Computed values

We ran PBE on C substituting for N (site 4 of 5) in Ta2CrV2N5 (space group P3m1) (20% C) and found that its mean density of states in a window of roughly ±0.4 eV centred on EF is 0.419 states/eV per atom.
We ran PBEsol on As_B⁰ in GaBPAs (space group P3m1) (36-atom supercell) and found that its mean density of states in a window of roughly ±0.4 eV centred on EF is 0.144 states/eV per atom.
We ran r2SCAN on Hg_Ag in hexagonal silver oxide (1-in-18 replacement) and found that its mean density of states in a window of roughly ±0.4 eV centred on EF is 0.497 states/eV per atom.
When a neutral Mo vacancy in MoRu7 (space group Cmm2) (32-atom cell) is calculated with r2SCAN, the mean density of states in a window of roughly ±0.4 eV centred on EF is 0.853 states/eV per atom.
When Pbᵢ⁰ in PbCdSnTe₃ (space group P3m1) (24-atom supercell) is calculated with PBEsol, the mean density of states in a window of roughly ±0.4 eV centred on EF is 0.251 states/eV per atom.
When NaCl-type thorium mononitride is calculated with PBEsol, the mean density of states in a window of roughly ±0.4 eV centred on EF is 0.441 states/eV per atom.
We ran r2SCAN on CoNiPtSi₆ (space group Imm2) and found that its mean density of states in a window of roughly ±0.4 eV centred on EF is 0.151 states/eV per atom.
When In₂NP (space group P3m1) is calculated with PBE, the mean density of states in a window of roughly ±0.4 eV centred on EF is 0.114 states/eV per atom.
When Mn substituting for W in TiW2CN2 (space group P-6m2) (1 in 8) is calculated with r2SCAN+rVV10 (remark: doubtful), the mean density of states in a window of roughly ±0.4 eV centred on EF is 0.283 states/eV per atom.
When SnBiSbTe₄ (space group C2/m) is calculated with LAK, the mean density of states in a window of roughly ±0.4 eV centred on EF is 0.354 states/eV per atom.
When a sheet of SnSTe is calculated with PBE, the mean density of states in a window of roughly ±0.4 eV centred on EF is 0.238 states/eV per atom.
When Nb_W in WReO₆ (space group P4/mmm) (1-in-4 replacement) is calculated with PBEsol (remark: doubtful), the mean density of states in a window of roughly ±0.4 eV centred on EF is 0.154 states/eV per atom.
We ran r2SCAN on antiperovskite MgCNi₃ (remark: doubtful) and found that its mean density of states in a window of roughly ±0.4 eV centred on EF is 0.651 states/eV per atom.
When nickel monosilicide (NiSi) (space group Pmmn) is calculated with r2SCAN, the mean density of states in a window of roughly ±0.4 eV centred on EF is 0.263 states/eV per atom.
When P substituting for Ge in CGeSi6 (space group P3m1) (1 in 4) is calculated with GFN1-xTB (tight binding), the mean density of states in a window of roughly ±0.4 eV centred on EF is 0.180 states/eV per atom.
We ran r2SCAN+rVV10 on Hf substituting for Zr in Zr2CS MAX phase (space group P63/mmc) (1 in 16) and found that its mean density of states in a window of roughly ±0.4 eV centred on EF is 0.219 states/eV per atom.
We ran LDA on Sn_Al (next to 6 Al and 6 Mo) in Ti₃Mo₃Al₂C₄ (space group P3m1) (12.5% Sn-doped) and found that its mean density of states in a window of roughly ±0.4 eV centred on EF is 0.437 states/eV per atom.
We ran LDA on Pb_Ta (site 1 of 2) in Hf₂Ta₃NbC₆ (space group P2/m) (1-in-6 replacement) and found that its mean density of states in a window of roughly ±0.4 eV centred on EF is 0.273 states/eV per atom.
When ScZrCo2In (space group Cmmm) is calculated with r2SCAN+rVV10, the mean density of states in a window of roughly ±0.4 eV centred on EF is 0.948 states/eV per atom.
When TaMoTe₄ (space group P-6m2) is calculated with rev-vdW-DF2, the mean density of states in a window of roughly ±0.4 eV centred on EF is 0.444 states/eV per atom.
We ran r2SCAN on Cd_In (next to 10 In and 2 Sn) in In₃Sn (space group Cmmm) (1-in-24 replacement) (remark: doubtful) and found that its mean density of states in a window of roughly ±0.4 eV centred on EF is 0.422 states/eV per atom.
When HfZrTi₂Si₄ (space group Pm) is calculated with PBEsol, the mean density of states in a window of roughly ±0.4 eV centred on EF is 0.379 states/eV per atom.
We ran PBE on Ti₄C₃ (space group R-3m) and found that its mean density of states in a window of roughly ±0.4 eV centred on EF is 0.637 states/eV per atom.
When Ti2NbCo9 (space group Cmmm) is calculated with r2SCAN, the mean density of states in a window of roughly ±0.4 eV centred on EF is 1.073 states/eV per atom.